Calculated properties

| Formula | Space group | Method | ΔE_f [eV atom⁻¹] |
|---|---|---|---|
| Ba3CaSn2O9 | P-3m1, #164 | r²SCAN | -2.37 |
| C4H5ON2Br | P-1, #2 | r2SCAN+rVV10 | -0.10 |
| Ni4PtAl5 | P4/mmm, #123 | r²SCAN | -0.73 |
| K2PbTh2Te6 | C2/m, #12 | r2SCAN+rVV10 | -1.27 |
| La6Ge2BiTe3 | C2/m, #12 | r2SCAN+rVV10 | -1.54 |
| MgTiAu2 | Pmmm, #47 | r²SCAN | -0.52 |
| CaPaO2N | I4/mcm | r²SCAN | -2.91 |
| Ba4Bi2As | C2/m, #12 | r2SCAN+rVV10 | -1.17 |
| Ag2SnSe2 | R-3m, #166 | r²SCAN | -0.18 |
| Zr3Zn5 | Cmcm | r²SCAN | -0.32 |
| La2PdCuAs2O2 | P-4m2 | r²SCAN | -1.99 |
| AmCm3Zr4O14 | R-3m, #166 | r²SCAN | -3.63 |
| ScCuSi2 | Cmcm, #63 | r²SCAN | -0.47 |
| Rh2Ga3 | P-3m1, #164 | r²SCAN | -0.58 |
| KTmTe2 | R-3m, #166 | r2SCAN+rVV10 | -1.63 |
| Rb3Ce3CrSe8 | R-3m, #166 | r2SCAN+rVV10 | -1.70 |
| LaPt2Sn2 | P21/m, #11 | r²SCAN | -0.99 |
| La3Ga2 | P4/mbm, #127 | r²SCAN | -0.56 |
| HfZrTiPd4As4 | Pm, #6 | r²SCAN | -0.85 |
| La10Si8O3 | P6/mmm | r²SCAN | -1.49 |
| KNa2SbBr6 | R3, #146 | r2SCAN+rVV10 | -1.36 |
| KV2SbO8 | C2/m, #12 | r²SCAN | -2.25 |
| Cs2TaSeCl5 | I4mm, #107 | r2SCAN+rVV10 | -1.93 |
| La2Ag3Al5 | P-4m2, #115 | r²SCAN | -0.35 |
| Cs2BaOsO6 | Fm-3m, #225 | r²SCAN | -1.82 |
| Fe2CoIr3 | Cmmm, #65 | r²SCAN | -0.07 |
| NaZnSc(SO4)3 | R3c | r²SCAN | -1.97 |
| FeZr4Se8 | C2/m, #12 | r²SCAN | -1.41 |
| La6PdCl11 | C2/m | r2SCAN+rVV10 | -2.44 |
| Sr6IrBi2 | P-62m, #189 | r2SCAN+rVV10 | -0.66 |
| Rh2AuIn2 | P4/mbm | r²SCAN | -0.32 |
| SrPtZn11 | C2/m, #12 | r²SCAN | -0.24 |